## rhombohedral FNa3Te (R-3m)
HSE06 results
theoretical widest gap in the density of states around EF: 3.214 eV
theoretical energy gap between occupied and unoccupied states: 3.214 eV

## rhombohedral GaMg2O6Pt (R3), Cd atom occupying a Ga lattice site (Cd_{Ga}), 1 out of 4
PBEsol results
substitutional energy: 3.37 eV

## orthorhombic AlCaGa2 (001) surface (Pnma), 5.6 Å thick film
BEEF-vdW results
remark: doubtful: it includes the strain energy of another functional's geometry
surface formation energy: 0.85 J m⁻²

## monoclinic Ni6PtZn2 (100) surface (C2/m), 11.3 Å thick film
HISS results
remark: doubtful
electron work function: 4.05 eV

## tetragonal Ba2BiCu3O6 (101) surface (P4/mmm), 7.3 Å thick film
PBEsol results
surface formation energy: 0.70 J m⁻²

## tetragonal AuY2Zn (P4/mmm), neutral Au-site vacancy (V_{Au}), 32-site supercell, all Δμ = 0 relative to the elemental phases
HSE06 results
remark: doubtful: it includes the strain energy of another functional's geometry
energy of formation: 2.27 eV

## cubic HfRuSb (F-43m)
PBEsol+DMFT results
theoretical band gap: 0.00 eV

## orthorhombic Ga3NiPt4Y2 (C222)
r²SCAN results
cell parameter a: 5.697 Å
cell parameter along the b axis: 5.710 Å
unit-cell edge length c: 10.94 Å

## ilmenite-type NiO3Ti (11-20) surface, 5.0 Å thick film
HISS results
remark: not the ground state
IP: 8.10 eV

## orthorhombic Nb15Ta (Cmmm), neutral Ta-on-Nb antisite (Ta_{Nb}) (site 2 of 7), Nb-rich environment, 32 atoms per supercell
HSE06 results
remark: doubtful: it includes the strain energy of another functional's geometry
energy of formation: -0.07 eV

## Tl2ZrF6 (P-3m1), In substituting for Tl, 1 in 6
HLE17 results
theoretical widest gap in the density of states around EF: 4.061 eV
theoretical energy gap between occupied and unoccupied states: 4.061 eV

## tetragonal Co5FePt6 (P4/mmm)
AM05 results
near-Fermi-level density of states (DOS, window half-width ≈ 0.4 eV): 1.087 states/eV per atom
near-EF spin polarization: -57.14 %
max. atomic spin moment ms: 2.893 Bohr magnetons

## kesterite-type Cu2Se4SnZn
PBE0-1/3+SOC results
theoretical widest gap in the density of states around EF: 2.115 eV
theoretical energy gap between occupied and unoccupied states: 2.115 eV
experiment: band gap 1.0 eV (direct)

## tetragonal CuRu2Ti3 (P4/mmm)
vdW-DF-C09 results
near-Fermi-level density of states (DOS, window half-width ≈ 0.4 eV): 0.685 states/eV per atom

## Ta3MoW2Al2 (I4mm)
HSE06 results
ΔEf: -0.11 eV/atom

## monoclinic Ca4IrPt (001) surface (C2/c), 5.2 Å thick film
PBEsol results
near-Fermi-level density of states (DOS, window half-width ≈ 0.2 eV): 0.518 states/eV per atom